First-principles data

r2SCAN gives Sr2FeAuO6 (space group C2/m) an average on-site plus induced spin moment μ_s per Fe of 4.71 Bohr magnetons.